MACE-MPA-0 (machine-learned potential) run on ZrSiC2 (P3m1, #156), -1% biaxial strain in the (0001) plane finished: lowest Γ-point phonon frequency excluding acoustic modes (imaginary reported as negative) = -41.67 cm⁻¹
SevenNet-0 (machine-learned potential) run on WC-type MoN, -1% biaxial strain in the (10-10) plane finished: lowest Γ-point phonon frequency excluding acoustic modes (imaginary reported as negative) = 225.4 cm⁻¹
PBE run on Ba2ScTaO6 (P4/mmm, #123), +1% biaxial strain in the (110) plane finished: lowest Γ-point phonon frequency excluding acoustic modes (imaginary reported as negative) = -133.2 cm⁻¹
PBEsol run on ScPb2NbO6 (Amm2), -2% biaxial strain in the (001) plane finished: lowest Γ-point phonon frequency excluding acoustic modes (imaginary reported as negative) = 55.42 cm⁻¹, direction-averaged optical dielectric constant = 6.340, direction-averaged n(0) = 2.518
PBEsol run on Rb2CaH4 (I4/mmm, #139) finished: lowest Γ-point phonon frequency excluding acoustic modes (imaginary reported as negative) = 58.67 cm⁻¹
MACE-MPA-0 (machine-learned potential) run on MoC2 (I4/mmm, #139) finished: lowest Γ-point phonon frequency excluding acoustic modes (imaginary reported as negative) = -130.5 cm⁻¹
SevenNet-l3i5 (machine-learned potential) run on ScBi2AlO6 (R3, #146) finished: lowest Γ-point phonon frequency excluding acoustic modes (imaginary reported as negative) = 76.74 cm⁻¹
PBE run on TaSiC2 (P63mc, #186) finished: lowest Γ-point phonon frequency excluding acoustic modes (imaginary reported as negative) = 65.50 cm⁻¹
r2SCAN run on half-Heusler ZrPtGe, on the lattice of TiPtGe finished: lowest Γ-point phonon frequency excluding acoustic modes (imaginary reported as negative) = 214.0 cm⁻¹
MACE-MPA-0 (machine-learned potential) run on WTaSb2 (P-6m2, #187) finished: lowest Γ-point phonon frequency excluding acoustic modes (imaginary reported as negative) = 94.75 cm⁻¹
PET-OMat-S (machine-learned potential) run on CuInSn (I4mm, #107) finished: lowest Γ-point phonon frequency excluding acoustic modes (imaginary reported as negative) = 39.52 cm⁻¹
PBE run on Rb2PdC2 (P-3m1, #164), -1.5% biaxial strain in the (0001) plane finished: lowest Γ-point phonon frequency excluding acoustic modes (imaginary reported as negative) = 40.03 cm⁻¹, direction-averaged optical dielectric constant = 5.012, direction-averaged n(0) = 2.239